V2Sn3Se10 in C2/m, sheet, 2 layers by HSE06+D3(BJ) (remark: doubtful: this k-mesh is coarse for a metal) -> work function 6.12 eV
GaAlAsSb in #25, neutral antimony monovacancy (VSb) (next to 2 Al and 4 Ga), 24-atom host supercell by mBEEF -> density of states within about 0.4 eV of the Fermi level 0.386 states/eV per atom
orthorhombic SrCuO2 by r2SCAN+D3(BJ) -> density of states within about 0.4 eV of the Fermi level 0.173 states/eV per atom
Ag2SiS3 in P21/c, Sb substituting for S (site 3 of 3), 1 in 12 by r2SCAN+D3(BJ) -> calculated widest gap near the Fermi level 1.069 eV, calculated gap between filled and empty levels 0.328 eV
K2NaGa3Te6 in #12 by r2SCAN meta-GGA -> density of states within about 0.4 eV of the Fermi level 0.248 states/eV per atom
K4Ag2SbBi in #38 by SevenNet-l3i5 (machine-learned potential) -> volume 36.2 Å³/atom
BaTaRhO6 in P312, (11-20) surface, 7.9 Å film by HSE06 hybrid DFT -> magnetic moment 0.07 μB/atom
D019 WIr3 in P63/mmc, Rh substituting for Ir, 1 in 18 by optPBE-vdW -> density of states within about 0.4 eV of the Fermi level 0.629 states/eV per atom